Computed values

PET-OMat-S (machine-learned potential) run on cubic Mn₃Ir (Pm-3m, No. 221) finished: ΔEf = -0.19 eV atom⁻¹
r2SCAN+D3(BJ) run on trigonal RbLiGeF₆ (P312, No. 149) finished: ΔEf = -2.98 eV atom⁻¹
HSE06 hybrid DFT run on monoclinic Al₈CoPtNi₂ (C2/m, No. 12) finished: ΔEf = -0.45 eV atom⁻¹
DFT-LDA run on CaZn2GaSi (I-4m2) finished: ΔEf = -0.33 eV atom⁻¹
PET-MAD-S 1.6 (machine-learned potential) run on tetragonal RbZnAs (P4/nmm, No. 129) finished: ΔEf = -0.54 eV atom⁻¹
HSE06 hybrid DFT run on rhombohedral Ga₇N₃As₄ (R3, No. 146) finished: ΔEf = -0.28 eV atom⁻¹
WC run on orthorhombic nickel monoboride (NiB) (Pnma, No. 62) (remark: doubtful: it includes the strain energy of another functional's geometry) finished: ΔEf = -0.29 eV atom⁻¹; vs lab value: NiB (orthorhombic, Cmcm): formation enthalpy = -46.4 kJ/mol (298 K)
PET-MAD-S 1.6 (machine-learned potential) run on tetragonal Zn₂SnSiN₄ (I-4, No. 82) finished: ΔEf = -0.54 eV atom⁻¹
HSE06 hybrid DFT run on hexagonal TaTiCN (P-6m2, No. 187) (remark: doubtful: it includes the strain energy of another functional's geometry) finished: ΔEf = -0.83 eV atom⁻¹
optB88-vdW run on CaCu2SiTe4 (I-42m) (remark: doubtful: it includes the strain energy of another functional's geometry) finished: ΔEf = -0.39 eV atom⁻¹
SevenNet-0 (machine-learned potential) run on MoZn3 (P4/mmm) finished: ΔEf = -0.03 eV atom⁻¹
DFT (PBEsol) run on orthorhombic HgCd₃Se₂Te₂ (Cmm2, No. 35) finished: ΔEf = -0.38 eV atom⁻¹